Calculated properties

| Compound | Symmetry | Case | Functional | Remark | Result |
|---|---|---|---|---|---|
| aqueous cleavage of the Si-H bond of SiH2(NH2)-H (a cluster model of hydrogen-rich nitride or polysilazane) by HF | - | 3 further explicit waters, etchant at 1 mol/L, an alternative to the lowest path found, associative path | r2SCAN-D4/SMD//B3LYP-D4 | this method missed its lab check | Gibbs energy barrier at 25 °C (largest rise from the reactants or any minimum reached first) 83.9 kJ/mol |
| the gas-phase protolysis BClI2 + HI → BI3 + HCl | - | - | transition-state theory with Eckart tunneling on PW6B95-D3(BJ)//ωB97X-D3(BJ) | the same calculation in ωB97M-V missed its lab check on rates | log10 of the rate constant in cm³ molecule⁻¹ s⁻¹ (100 °C, high-pressure limit) -27.2; log10 of the rate constant in cm³ molecule⁻¹ s⁻¹ (200 °C, high-pressure limit) -24.3; log10 of the rate constant in cm³ molecule⁻¹ s⁻¹ (300 °C, high-pressure limit) -22.4; log10 of the rate constant in cm³ molecule⁻¹ s⁻¹ (400 °C, high-pressure limit) -21.0 |
| α-quartz SiO2(0001) with 9.7 geminal silanols per nm², after 6.3 exchanges per nm² of OH for Cl | - | one impact of a neutral 25 eV Ar atom, incident along the normal, aimed at a point 0.1 Å from the highest Si atom, on a line that passes 1.97 Å from Cl 2.7 Å above the top and 1.32 Å from H 1.7 Å above the top, slab at 0 K | r2SCAN molecular dynamics | the total energy wasn't well conserved; one trajectory, not a mean | kinetic energy of the atoms that stay (at the run's end, after 444 fs) 5.15 eV; gain in potential energy (at the run's end, after 444 fs) 5.09 eV; energy carried off by the damping that stands for the surrounding solid (at the run's end, after 444 fs) 12.71 eV |
| Si0.5Ge0.5(100)-(2×1), with one F on each dimer atom | - | etch step F2(g) → F (on a further Ge and a further Si) + F (on the site's neighbour Si), with the surface's Ge-Si parted (the first reaction of F2 near the Ge-Si back bond of (*Ge)(*Si)(*SiF)GeF), at a site with one Ge that starts bonded to F at 1.75, Si at 2.40, Si at 2.47 and Ge at 2.44 Å, 1.22 nm² cell | HSE06-D3(BJ)//r2SCAN+rVV10 | not checked against measurements; one random arrangement of the alloy | adsorption energy before reaction (negative if bound) 0.00 eV; reaction energy (from the separated reactants to the product) -6.37 eV |
| single Y atom on freestanding InSe monolayer with one Se vacancy in the top Se layer | - | at the transition state for passing through | r2SCAN+rVV10 | - | deformation energy of the sheet 3.16 eV |
| elementary step CH3CH2OH(ad) → CH2CH2OH(ad) + H(ad) on acac-modified Ru(0001) (ligand density 2.5 nm⁻²) | - | 1.59 nm² cell, acac: acetylacetonate | RPBE//rev-vdW-DF2 | the reactant is unbound in this method, so this means little | activation barrier from the adsorbed reactant 0.93 eV |
| HCOOH* dissociation to HCOO* and H* on the Ir(211) surface at a Cp precoverage of 1.6 nm⁻² | - | 1.82 nm² cell | optB88-vdW//rev-vdW-DF2 | the same calculation in rev-vdW-DF2 missed its lab check on clean surfaces' barriers; any barrier to entering the layer is left out | energy of the transition state relative to the gas-phase reactant -0.94 eV |
| HfZrO4 | Pc | Al on Hf's site next to Y on Hf's site, polar orthorhombic phase, Hf and Zr in alternate (001) planes, charge -1, spin 1/2, about C1 symmetry, nucleus: O with 1 Al at 1.90 Å, 1 Zr at 2.33 Å and 1 Y at 2.56 Å, with the most spin | DD-PBE0 on HSE06 geometries | this charge is never the stable one | isotropic ¹⁷O hyperfine coupling a -46.1 MHz; axial ¹⁷O hyperfine coupling b (A∥ = a + 2b) -107 MHz; quadrupole coupling eQVzz/h of ¹⁷O -11.3 MHz; net spin on the atom (in its Voronoi cell) 0.699 electrons |
| reaction TiCpCl3* → Ti(cyclo[CCHCHCHCH])Cl3* + H* on Si-terminated C54-TiSi2(111) precovered with 17.6 Ti per nm² | - | 1.36 nm² cell | r2SCAN+rVV10//rev-vdW-DF2 | the same calculation in rev-vdW-DF2 missed its lab check on clean surfaces' barriers; only an estimate, as no saddle converged; it binds differently on the clean surface; further bonds break past the saddle | energy of the transition state less that on the clean surface, both relative to the gas -4.61 eV |
| amorphous HfO2 with 6.7 OH per nm² | - | band of the O-H stretch of hydrogen-bonded OH bonded to two Hf (the higher in wavenumber of 2 such; one mode per cell) at the reacting site after the step O-H* + MoO2Cl2 → O-MoO2Cl* + HCl, 1.2 nm² cell | r2SCAN+rVV10 | not checked against measurements; one small patch, and a learned potential made the glass; the product may have lower forms | infrared intensity (per cell, field normal to the surface) 36 km/mol |
| zircon (ZrSiO4) | - | P replacing Si complexed with a Zr monovacancy (P_{Si}–V_{Zr}), charge -1, atom: P with 4 O at 1.50 to 1.57 Å, part of the defect | PBEsol ΔSCF on r2SCAN geometries | such values missed their lab check, which had only other elements | core-level P 2p binding-energy shift (relative to P on Si's site at charge +1) -1.06 eV |
| Langmuir–Hinshelwood step H2* + F* → HF* + H* on F-precovered (9.9 F per nm²) Al/Rh-terminated RhAl(110) | - | 1.01 nm² cell | harmonic transition-state theory on optB88-vdW//rev-vdW-DF2 | the same calculation in rev-vdW-DF2 missed its lab check on clean surfaces' barriers; the surface itself rearranges; it may split as it lands; the layer rearranges into a lower form than its reference; the layer has a lower arrangement that the search missed; the barrier may be too high, as the path starts above the reactants' lowest state; the search may have missed a lower arrangement of the layer; may include a further rebuilding of the surface; only an estimate, as no saddle converged | log10 of the forward rate constant in s⁻¹ (200 °C, per site at unit coverages) -0.6; log10 of the forward rate constant in s⁻¹ (300 °C, per site at unit coverages) 1.7; log10 of the forward rate constant in s⁻¹ (400 °C, per site at unit coverages) 3.4 |
| a-Al2O3/a-InGaZnO4 stack | - | O atom (bonded to 3 In at 2.06 to 2.19 Å and 1 Zn at 2.13 Å; 3.3 Å from the defect's centre; 5.1 Å into the amorphous InGaZnO4 from the interface) at an O vacancy with added N (charge -1; 2.5 Å into the amorphous InGaZnO4 from the interface) in a stack | r2SCAN ΔSCF on HSE06 geometries | atoms' shifts narrowly missed their lab check; one small model of the interface; includes a wider rearrangement of the stack | core-level O 1s binding-energy shift (relative to the same atom without the defect) 0.03 eV |
| a free-standing (001) film of 6 cation layers cut from antipolar orthorhombic (Pbca) HfO2 | - | indexed on a 10.0 × 5.2 × 5.0 Å cell, bare, doped with 1 Si for Hf per 52 Å² cell, dopants in the middle layers | one-shot HSE06 on r2SCAN+rVV10 orbitals and geometries | not checked against measurements | solution energy (taking up α-cristobalite and giving off monoclinic HfO2) 2.277 eV per Si |
| MoI4* on Mo3Si(110) (Si-terminated) with 7.4 Cl per nm² pre-adsorbed | - | 1.35 nm² cell | RPBE//rev-vdW-DF2 | the same calculation in rev-vdW-DF2 missed its lab check on clean surfaces; the layer rearranges into a higher form than its reference, and a lower one may exist; it may split as it lands; it binds differently on the clean surface | change in adsorption energy from the clean surface (positive if weaker) 2.65 eV |
| Al2O3 (amorphous, 7.2 surface OH per nm²) | - | C atom (in C2H6In; bonded to 3 H and In; C-In 2.15 Å) of the adsorbed product of the step O-H* + InMe3 → O-InMe2* + CH4, coverage 0.90 per nm² | PBEsol ΔSCF on r2SCAN+rVV10 geometries | not checked against measurements; one small patch, and a learned potential made the glass; the surface is metastable, as it has a lower form; the product may have lower forms | core-level C 1s binding-energy shift (relative to C bonded to 3 H and In in gaseous InMe3) 0.06 eV |